Calculated properties

HSE06 run on wurtzite zinc oxide, Ag-for-Zn substitution adjacent to a S-for-O substitution, charge 0, spin 1/2, about C3v symmetry, nucleus: Zn with 3 O at 1.95 to 1.96 Å and 1 S at 2.27 Å, 3.78 Å from the atom with the most spin, mean of 3 alike finished: eQV_zz/h (⁶⁷Zn) = 13.1 MHz, nuclear quadrupole coupling asymmetry η = 0.56, net unpaired spin inside the atomic Voronoi polyhedron = 0.008 electrons, local s-channel spin population (PAW-sphere projection) = -0.001 electrons, d contribution to the site's PAW-sphere spin magnetisation = 0.005 electrons
ωB97X-D3(BJ) run on gas-phase metathesis reaction Sn(N(CH3)2)4 + Al(CH3)3 ⟶ Sn(N(CH3)2)3(CH3) + Al(N(CH3)2)(CH3)2 finished: S(TS) − S(separated reactants) at 298 K and 1 bar on the singlet spin surface = -212.9 J/(mol K), change in zero-point energy on going from the free reactants to the singlet transition state = 13.0 kJ/mol
HSE06-D3(BJ)//r²SCAN+rVV10 run on SiO2(101) surface in the α-cristobalite phase with a silanol number of 4.9 OH/nm² (single silanols), etch step (*O)SiF3 + HBr(g) → *OH + SiBrF3(g) (HBr breaking the last Si-O back bond; once the site has reacted with 2 HF), computational cell spanning 1.63 nm² in the surface plane (remark: r2SCAN+rVV10 missed its lab check on barriers; a higher saddle may lie on the way; the saddle covers only a later part of the step) finished: ΔE‡ relative to the adsorbed reactants = 1.33 eV
r²SCAN run on O monovacancy near the interface of Al2O3-capped, As-terminated GaAs(001), in amorphous Al2O3, 2.5 Å from interface 1, where the upper (001) face of GaAs, terminated by As, meets Al2O3, with 3 bonds to Al (remark: one site in one model; one charge is only metastable; the same calculation in HSE06 missed its lab check) finished: defect transition level (+1/0) above E_V of GaAs = -0.82 eV
r²SCAN+rVV10 on rescaled rev-vdW-DF2 geometries run on atomic O overlayer on the mixed Si–Ti-terminated (210) facet of TiSi, axes b < c < a, 5.1 O atoms/nm² (remark: the same calculation in rev-vdW-DF2 missed its lab check on pure metals) finished: average binding energy per O with μ_O = E(H2O, g) − E(H2, g), negative if exothermic = -1.58 eV
HSE06 ΔSCF on r²SCAN+rVV10 geometries run on a-HfO2 with F coverage of 6.7 nm⁻², C atom (bonded to 3 F and C; one of 2 alike) of intact adsorbed hexafluoroacetylacetone (enol), adsorbate coverage of 0.84 per nm² (remark: its lab check passed, but had no case like this; one small patch, and a learned potential made the glass; the surface is metastable, as it has a lower form; a bond of the surface opens) finished: C 1s BE (vs. E_vac of the adsorbate-free surface, one-point calibration to experiment) = 297.82 eV
r²SCAN-D4//ωB97X-D3(BJ) run on the reactant complex of the gas-phase protolysis Pt(MeCp)(CH3)Cl2 + HCl → Pt(MeCp)Cl3 + CH4, singlet (remark: not checked against measurements) finished: enthalpy at 298 K with respect to the infinitely separated reactants = -36.4 kJ/mol
HISS run on V_N defect in the interface region of Si2N2O on Si(001), 0.4 Å deep in the a-Si2N2O layer measured from interface 1, bonded to 3 Si (remark: one site in one model; a metastable level in HSE06; the same calculation in HSE06 missed its lab check) finished: energy of the 0/-1 charge transition level above the valence-band maximum of silicon = 1.31 eV
HSE06 run on hafnon (hafnium silicate), Al-for-Si substitution adjacent to a Si-on-Hf antisite, charge -2, spin 1/2, about C1 symmetry, nucleus: O with 1 Si at 1.67 Å, 1 Al at 1.75 Å and 1 Hf at 2.22 Å, 1.67 Å from the atom with the most spin finished: N_p↑ − N_p↓ in the atom's PAW sphere = 0.038 electrons
HSE06 run on bromellite (beryllium oxide), F-for-O substitution adjacent to a F-for-O substitution, most stable geometry for each charge state (remark: not checked against measurements) finished: algebraically smallest eigenvalue of P_ij, the elastic dipole tensor, in the 0 charge state (positive if the crystal expands) = 3.6 eV, median of the three elastic dipole tensor eigenvalues for the defect with charge 0 (positive when the crystal tends to expand) = 13.9 eV, elastic dipole tensor, max. principal value (q = 0, > 0 for expansion) = 19.3 eV
PW6B95-D3(BJ)//ωB97X-D3(BJ) run on gas-phase formation of InHCl2 and GeH3Cl from InCl3 and GeH4 via ligand exchange (remark: not checked against measurements) finished: activation enthalpy ΔH‡ at 298 K for the singlet pathway from isolated reactants = 78.0 kJ/mol
r²SCAN run on hexagonal Hf (hafnium) (space group P6_3/mmc, No. 194), F in an interstitial position, in equilibrium with HF and H2 at 1 bar each, compound phases excluded (remark: not checked against measurements; beyond the dilute limit, so only a formal value) finished: common logarithm of the equilibrium F-to-host atom ratio in solid solution at 100 °C = 11.1, common logarithm of the equilibrium F-to-host atom ratio in solid solution at 400 °C = 4.2, common logarithm of the equilibrium F-to-host atom ratio in solid solution at 800 °C = 1.1